| Formula | System | Theory | Remark | Arrhenius activation energy of molecular desorption (250 °C) [eV] | Log10 of the rate constant of molecular desorption in s⁻¹ (150 °C) | Log10 of the rate constant of molecular desorption in s⁻¹ (250 °C) | Log10 of the rate constant of molecular desorption in s⁻¹ (350 °C) | Log10 of the rate constant of molecular desorption in s⁻¹ (450 °C) |
|---|---|---|---|---|---|---|---|---|
| amorphous SiO2 with 4.1 OH per nm² | SnCl4 adsorbed, 1.45 nm² cell | transition-state theory on rev-vdW-DF2//r²SCAN+rVV10 | not checked against measurements; one patch of a glass that a learned potential made; the slab has a lower form | 0.49 | 10.3 | 11.5 | 12.2 | 12.7 |